With HSE, we obtain for substitutional F on the O site in amorphous In-Ga-O (In:Ga = 3:1) (remark: a learned potential made the glass; not checked against measurements) a standard deviation over sites of the reaction energy of filling the O vacancy (from ½F2, charge +2 when empty and +1 when filled, Fermi level at the conduction band minimum) of 0.43 eV.
With r2SCAN+rVV10//rev-vdW-DF2, we obtain for CH3CCH adsorbed on Al-terminated RuAl(100) (remark: the same calculation in rev-vdW-DF2 missed its lab check; the program warned about an electronic state) an adsorption energy (negative if bound) of -1.53 eV and a formation energy (against CH4(g) and H2(g)) of 3.78 eV.
Calculations on a carbon–fluorine defect pair (C_Si–F_i) in Si (silicon) (charge 0, spin 1/2, about Cs symmetry, nucleus: F with 2 Si at 1.75 to 1.83 Å, part of the defect, 1.83 Å from the atom with the most spin) with HSE (remark: this charge is never the stable one; probably depends on the cell's size; rough, as it's sensitive to the k-mesh; in a test radical the isotropic part was over 25% off the all-electron value) yield a principal ¹⁹F hyperfine value (smallest in size) of 186 MHz, a principal ¹⁹F hyperfine value (middle in size) of 187 MHz, a principal ¹⁹F hyperfine value (largest in size) of 206 MHz and a core-polarization part of the isotropic ¹⁹F hyperfine coupling of 0.66 MHz.
Calculations on molybdenum at the aluminum position (MoAl) in monoclinic Al7BN8 (Cm) (ordered-alloy cell, site 4b, N coordination number 4, mean interatomic distance to these N atoms 1.90 Å) with r²SCAN yield a Bader charge of the Mo atom (defect charge +3) of 2.31 e, a Bader charge of the Mo atom (defect charge +2) of 2.07 e, a Bader charge of the Mo atom (defect charge +1) of 1.81 e and a Bader charge of the Mo atom (defect charge -2) of 0.62 e.
Calculations on the gas-phase dissociative electron attachment e⁻ + Mo(allyl)2 → Mo(allyl)⁻ + allyl with PBE0-D3(BJ)//ωB97X-D3(BJ) (remark: not checked against measurements; a ground state's spin is unsure) yield a thermochemical threshold energy at 0 K of 2.47 eV.
Calculations on the reaction Hf* + 4 F* + 2 NH3(g) → Hf vacancy + HfF4(NH3)2(g) at a top Hf atom (originally bonded to 6 F) on HfF4 (100) (periodic surface cell, 1.52 nm² in area) with r2SCAN+rVV10 (remark: not checked against measurements) yield an overall reaction energy per atom removed of 1.60 eV.
Calculations on the band of the O-H stretch of OH bonded to Ga (4 modes per cell) on hydroxylated β-Ga2O3(010), with 5.8 terminal OH and 5.8 bridging OH per nm² (1.4 nm² cell) with rev-vdW-DF2 (remark: such values missed their lab check in r2SCAN+rVV10) yield a harmonic wavenumber (intensity-weighted mean) of 3666 cm-1.
With r²SCAN, we obtain for a free-standing 0.84 nm thick (001) film of NiSi (Pnma) (12 atomic layers, both faces Si-terminated and cut 0.59 Å above the next Ni layer, with 5.9 Cl atoms/nm² adsorbed in an ordered layer on the top face) a height of Cl above the film's highest atom of 2.04 Å and a shortest distance from adsorbed Cl to Si of 2.06 Å.